Simulation summary

Formula, System, Theory, Remark, Shear-type domain boundary energy (Frenkel-Kontorova) [eV/nm], Tensile domain wall energy (Frenkel-Kontorova model) [eV/nm], Tensile domain wall width (Frenkel-Kontorova model) [nm]
antiparallel bilayer PtS2 sliding from AbC AcB to AbC BaC stacking, "biaxially strained by +4%, stacking written from the bottom layer up, anion sites capitalized", DFT-LDA, not checked against measurements, 1.071, 1.651, 4.52
parallel-aligned WSe2 bilayer undergoing in-plane interlayer translation from AbA BcB to AbA CaC registry, "biaxially strained by -2%, stacking written from the bottom layer up, anion sites capitalized", optB86b-vdW, not checked against measurements; sensitive to the choice of valence shells, 0.966, 1.506, 7.09
parallel-aligned MoSe2 bilayer undergoing in-plane interlayer translation from AbA BcB to AbA CaC registry, "compressive normal stress of 2 GPa across the layers, letters run bottom to top, capital letters denote anions", DFT-LDA, not checked against measurements, 1.377, 2.190, 4.16
"bilayer BN (0° twist, sliding from Ab Bc to Ab Ca)", "compressive normal stress of 4 GPa across the layers, letters run bottom to top, capital letters denote anions", r²SCAN+rVV10, not checked against measurements, 1.077, 1.716, 7.59
bilayer of α-In2Se3-type Ga2Se3 (fourfold side down) on α-In2Se3-type Ga2Se3 (fourfold side up) sliding from AcBbA BcCaB to AcBbA CaAbC stacking, "anion positions in capital letters, lowest atomic plane first", r²SCAN+rVV10, not checked against measurements, 0.692, 1.248, 7.79
antiparallel bilayer PtSe2 sliding from AbC AcB to AbC BaC stacking, "biaxially strained by +2%, stacking written from the bottom layer up, anion sites capitalized", rev-vdW-DF2, not checked against measurements; sensitive to the choice of valence shells, 0.968, 1.555, 4.35
an antiparallel bilayer of ZrSe2 sliding from AbC AcB to AbC BaC stacking, "at +2% biaxial strain, sites lettered from the bottom, anions in capitals", optB86b-vdW, not checked against measurements; sensitive to the choice of valence shells, 0.607, 0.932, 6.57
AcBbA BcCaB → AcBbA CaAbC sliding pathway of bilayer α-In2Se3 with its four-coordinate sides face to face, "anion positions in capital letters, lowest atomic plane first", optB86b-vdW, "not checked against measurements; a layer's own planes slip at some shifts, so it may keep its form only by symmetry; sensitive to the choice of valence shells", 0.636, 1.156, 6.23
antiparallel bilayer HfSe2 sliding from AbC AcB to AbC BaC stacking, "anion positions in capital letters, lowest atomic plane first", optB86b-vdW, not checked against measurements; sensitive to the choice of valence shells, 0.643, 1.007, 7.00
antiparallel bilayer SnS2 sliding from AbC AcB to AbC BaC stacking, "biaxially strained by +4%, stacking written from the bottom layer up, anion sites capitalized", optB86b-vdW, not checked against measurements; sensitive to the choice of valence shells, 0.754, 1.194, 4.39
parallel-aligned WS2 bilayer undergoing in-plane interlayer translation from AbA BcB to AbA CaC registry, "compressive normal stress of 1 GPa across the layers, letters run bottom to top, capital letters denote anions", optB86b-vdW, not checked against measurements; sensitive to the choice of valence shells, 1.146, 1.821, 5.79
antiparallel bilayer SnSe2 sliding from AbC AcB to AbC BaC stacking, "anion positions in capital letters, lowest atomic plane first", DFT-LDA, not checked against measurements, 0.925, 1.513, 4.39